calcium palladium germanide CaPdGe in P2$_{1}$/c, no. 14, (010) slab, 5.7 Å slab; HSE06 hybrid DFT; density of states within about 0.2 eV of the Fermi level: 0.390 states/eV per atom
intermetallic MgIrNiGa in F-43m, no. 216, point defect Co$_\text{Ni}$, 1/8 substitution; HSE06 hybrid DFT (remark: doubtful: it includes the strain energy of another functional's geometry); substitution energy: 0.58 eV
intermetallic Ca$_{5}$Zn$_{2}$Al in Fmmm, no. 69, neutral point defect Al$_\text{Zn}$, calculated in a cell of 32 atoms; DFT-LDA; density of states within about 0.4 eV of the Fermi level: 0.908 states/eV per atom
AgCuSi$_{4}$P$_{6}$ in Cm, no. 8; r2SCAN meta-GGA; energy of formation: -0.20 eV/atom
In$_{6}$P$_{2}$AsSb$_{3}$ in Pmm2, no. 25, neutral point defect V$_\text{In}$ (site 2 of 6), 24-atom host supercell, chemical potentials taken from the elemental phases; MACE-MPA-0+D3(BJ) (machine-learned potential); defect formation energy: 1.99 eV
strontium calcium oxide SrCa$_{4}$O$_{5}$ in C2/m, no. 12, (010) slab, 3.4 Å slab; r2SCAN+D3(BJ)-ATM; computed band gap: 2.68 eV
TaRuSi in P21/m, (010) surface, 5.6 Å film; DFT (PBEsol); work function: 4.65 eV
scandium zirconium nitride Sc$_{2}$ZrN$_{2}$ in R-3m, no. 166, point defect Hf$_\text{Sc}$, 1/14 substitution; r2SCAN meta-GGA; density of states within about 0.4 eV of the Fermi level: 0.515 states/eV per atom
permingeatite (Cu$_{3}$SbSe$_{4}$); MS-PBEl; density of states within about 0.4 eV of the Fermi level: 0.338 states/eV per atom
intermetallic MnPtCu$_{2}$ in P4/mmm, no. 123; PBEsol+DMFT; largest lasting moment of a d shell in the paramagnet: 3.805 μB; largest instantaneous moment of a d shell: 3.909 μB
intermetallic Ba$_{2}$Mg$_{4}$InGa$_{3}$ in P-4m2, no. 115, point defect Cd$_\text{Mg}$ (site 2 of 3), 1/16 substitution; r2SCAN+SOC; substitution energy: -0.12 eV
Cr$_{4}$BC in I422, no. 97; RPA@r2SCAN; energy of mixing from Cr2B and Cr2C in the I4/mcm structure: -1.580 meV/atom
hafnium titanium chromium nitride Hf$_{2}$TiCrN$_{4}$ in I-4m2, no. 119, (100) slab, 8.8 Å slab; HSE03; work function: 2.36 eV
intermetallic Co$_{13}$Au$_{2}$Ni$_{12}$ in I4/mmm, no. 139, long dopant–dopant distance; optPBE-vdW (remark: doubtful: it includes the strain energy of another functional's geometry); interaction energy of the pair (negative for attraction): -0.179 eV
AgZnGa in P3m1; DFT (PBEsol); bulk modulus: 90 GPa
intermetallic Mn$_{4}$GaAl in Cmmm, no. 65; SevenNet-l3i5 (machine-learned potential) (remark: doubtful: it relaxed to a cell whose proportions differ from the given one's by over 8%; without LO-TO splitting); top optical phonon: 315 cm-1